With r²SCAN+rVV10, we obtain for AlKTe2 (space group C2/c, No. 15) a formation energy of -0.94 eV per atom.

With r²SCAN+rVV10, we obtain for Au2Ca5Cd (space group I4/mcm, No. 140) a net magnetic moment of 0.00 μB per atom.